First-principles data

[PBEsol] zinc-blende ZnSe (space group F-43m), +2% biaxial strain in the (111) plane: lowest optical phonon at the zone centre (negative if imaginary) = 199.1 cm⁻¹, mean lattice thermal conductivity at 300 K = 16.71 W/(m K), lattice thermal conductivity across the c axis at 300 K = 16.40 W/(m K), lattice thermal conductivity along the c axis at 300 K = 17.32 W/(m K), mean lattice thermal conductivity at 300 K with a single isotope of each element = 17.60 W/(m K); vs experiment: unstrained ZnSe (F-43m): thermal conductivity 18 W/(m K) (300 K, CVD material), thermal conductivity 18 W/(m K) (polycrystal, CVD); unstrained ZnSe (cubic, F-43m): thermal conductivity 18 W/(m K) (single crystal)
[PBEsol] bcc Ta: lattice constant a = 3.280 Å, density = 17.03 g/cm³, mean distance to the nearest neighbour = 2.840 Å, mean distance from Ta to its 8 nearest neighbours = 2.840 Å; vs experiment: a = 3.303 Å (body-centered cubic, 293 K), density 16.65 g/cm³ (bcc)